At the HSE06 on r2SCAN+rVV10 geometries level, polar orthorhombic (Pca21) HfO2 with La on 6.25% of the cation sites and W on 3.12% of the cation sites (stress-free, one quasi-random Hf29La2WO64 cell, uniform polarization reversal with oxygen crossing the cation planes, through Pbcm) shows a computed bandgap (at the transition state) of 3.86 eV.
At the GGA-PBEsol level, P21/c ZrO2 containing clusters of neighboring substitutional Ge atoms at an overall cation fraction of 12.5% (σ = 0, Zr28Ge4O64 supercell) (remark: not checked against measurements) shows a computed bandgap (counting any defect levels) of 3.36 eV.
At the HSE06 on r2SCAN+rVV10 geometries level, wurtzite-structure Al0.67Sc0.33N with 12.5% of its cation sites occupied by Lu (zero pressure, one Al26Sc16Lu6N48 SQS) (remark: this method missed its lab check) shows a computed bandgap (counting any defect levels) of 4.27 eV.
According to LDA, Hf0.5Zr0.5O2 + 12.5 at.% Y + 12.5 at.% Nb (cation basis), orthorhombic Pbca, antipolar (zero pressure, one Hf12Zr12Y4Nb4O64 SQS) (remark: not checked against measurements) has a computed bandgap (counting any defect levels) of 2.97 eV.